First-principles data

Q: What does AM05 give for rhombohedral GeSb₂Se₄ (space group R3m) (remark: doubtful: it includes the strain energy of another functional's geometry)?
A: The formation energy from the elements is -0.22 eV per atom.

Q: What does r2SCAN+D3(BJ)-ATM give for SnPtSe4 (space group C2/m)?
A: The formation energy from the elements is -0.46 eV per atom.

Task: estimate the SevenNet-l3i5 (machine-learned potential) result for cubic AlIrMnTa (space group F-43m).
Answer: formation energy from the elements -0.65 eV per atom

Q: What does LDA give for rhombohedral GaAl₃ZnCdO₈ (space group R3m)?
A: The formation energy from the elements is -2.73 eV per atom.

Q: What does PBE give for tetragonal InScN₂ (space group P4/mmm) (remark: doubtful: it includes the strain energy of another functional's geometry)?
A: The formation energy from the elements is -0.72 eV per atom.

Task: estimate the r2SCAN+D3(BJ)-ATM result for Hf4PtS8Se2 (space group Cm) (remark: doubtful: it includes the strain energy of another functional's geometry).
Answer: formation energy from the elements -1.51 eV per atom

Q: What does MACE-MPA-0 (machine-learned potential) give for tetragonal K₂Na₂HCl₃ (space group I4/mmm)?
A: The formation energy from the elements is -1.48 eV per atom.

Q: What does r2SCAN give for HfRe2 (space group P63/mmc) (remark: doubtful: it includes the strain energy of another functional's geometry)?
A: The formation energy from the elements is -0.44 eV per atom.

Task: estimate the vdW-DF2 result for tetragonal Li₄PH (space group I4₁/a).
Answer: formation energy from the elements -0.70 eV per atom

Task: estimate the PET-MAD-S 1.6+D3(BJ) (machine-learned potential) result for WSSe (space group R3m).
Answer: formation energy from the elements -0.82 eV per atom

Q: What does LDA give for tetragonal VY₂PO₈ (space group I-4m2)?
A: The formation energy from the elements is -3.34 eV per atom.

Q: What does LDA give for monoclinic GeBiSbTe₄ (space group Cm) (remark: doubtful: it includes the strain energy of another functional's geometry)?
A: The formation energy from the elements is -0.13 eV per atom.

Task: estimate the rev-vdW-DF2 result for trigonal SnSTe (space group P3m1).
Answer: formation energy from the elements -0.23 eV per atom

Q: What does MACE-MPA-0+D3(BJ) (machine-learned potential) give for Zn2InAlGa2O8 (space group Cm)?
A: The formation energy from the elements is -2.08 eV per atom.

Task: estimate the PBE result for a two-dimensional crystal of Ga₆Te₂SeS₃.
Answer: formation energy from the elements -0.53 eV per atom

Task: estimate the PBE+D3(BJ) result for a two-dimensional crystal of trigonal PtPBr (space group P3m1) (1L).
Answer: formation energy from the elements -0.21 eV per atom

Q: What does PET-OMat-S (machine-learned potential) give for trigonal Al₂W₃Ti₃C₄ (space group P-3m1)?
A: The formation energy from the elements is -0.39 eV per atom.

Q: What does PBEsol give for tetragonal Ni₄Mn₄Co₄Cu₃Fe (space group I4mm) (remark: doubtful: it includes the strain energy of another functional's geometry)?
A: The formation energy from the elements is 0.09 eV per atom.

Task: estimate the PET-MAD-S 1.6 (machine-learned potential) result for hexagonal AlAg (space group P-6m2).
Answer: formation energy from the elements -0.02 eV per atom

Q: What does MACE-MPA-0 (machine-learned potential) give for chalcopyrite AgAlS2 (space group I-42d)?
A: The formation energy from the elements is -0.77 eV per atom.

Q: What does PBE give for trigonal Zr₃Nb₂HfC₃N₃ (space group P31m)?
A: The formation energy from the elements is -1.10 eV per atom.

Q: What does PBE give for double perovskite WMgSr₂O₆ (space group I4/m)?
A: The formation energy from the elements is -2.77 eV per atom.

Q: What does r2SCAN give for trigonal WNbSe₃Te (space group P3m1) (remark: doubtful: it includes the strain energy of another functional's geometry)?
A: The formation energy from the elements is -0.62 eV per atom.

Task: estimate the PBEsol result for monoclinic Ag₂CsCl₂I (space group P2₁/m).
Answer: formation energy from the elements -0.97 eV per atom

Task: estimate the AM05 result for MgO (space group F-43m) (remark: doubtful: it includes the strain energy of another functional's geometry).
Answer: formation energy from the elements -2.54 eV per atom
In the lab, MgO (phase not stated) shows a formation enthalpy of -601.7 kJ/mol, or -3.1181 eV/atom (298 K, macrocrystalline).

Task: estimate the PBEsol+D3 result for monoclinic In₆As₅P (space group Cm) (remark: doubtful: it includes the strain energy of another functional's geometry).
Answer: formation energy from the elements -0.18 eV per atom

Task: estimate the SevenNet-l3i5 (machine-learned potential) result for monoclinic AlGa₂PAs₂ (space group Cm).
Answer: formation energy from the elements -0.43 eV per atom

Q: What does SevenNet-l3i5 (machine-learned potential) give for tetragonal Sn₄PbSrBa₂O₁₂ (space group I4/mmm)?
A: The formation energy from the elements is -1.97 eV per atom.

Q: What does PBEsol give for cubic RhAg₃ (space group Pm-3m)?
A: The formation energy from the elements is 0.23 eV per atom.

Task: estimate the WC result for cubic In₃AlP₄ (space group P-43m) (remark: doubtful: it includes the strain energy of another functional's geometry).
Answer: formation energy from the elements -0.28 eV per atom

Task: estimate the MACE-MPA-0 (machine-learned potential) result for InAlGa2As3Sb (space group Cm).
Answer: formation energy from the elements -0.29 eV per atom

Q: What does AM05 give for In2GaSb3 (space group P3m1) (remark: doubtful: it includes the strain energy of another functional's geometry)?
A: The formation energy from the elements is -0.11 eV per atom.